Simulation summary

* (Ca, Nb) co-doped monoclinic HfO2 (P21/c) with 6.25% Ca and 12.5% Nb on the cation sites, cell and ions relaxed to zero stress, single Hf26Nb4Ca2O64 SQS cell: r2SCAN+rVV10 mean Bader charge of Nb 2.87 e, mean Bader charge of Hf 2.72 e, mean Bader charge of Ca 1.57 e, mean Bader charge of O -1.33 e